Calculated properties

crystal & space group & system & method & result & experiment \\
\hline
cubic K3Sb & Fm-3m & (110) surface, 8.9 Å film & HSE06@PBE & E$_{vac}$ − E$_{CBM}$ 2.5 eV & K3Sb (cubic, Fm-3m): electron affinity = 0.9 eV (p-type) \\
Mo & Im$\bar{3}$m, #229 & - & rSCAN & density of states N(E) averaged over approximately E$_{F}$ ± 0.4 eV 0.602 states/eV per atom & - \\
AgSbTe2 & R-3m & - & GGA-PBEsol & density of states N(E) averaged over approximately E$_{F}$ ± 0.4 eV 0.265 states/eV per atom & - \\
SrPb$_{2}$F$_{6}$ & P$\bar{3}$m1, #164 & - & GGA-PBEsol & average electronic part of the relative permittivity 3.025; n$_{avg}$ (long-wavelength limit, mean over directions) 1.739; birefringence (n$_{e}$ − n$_{o}$) -0.020 & - \\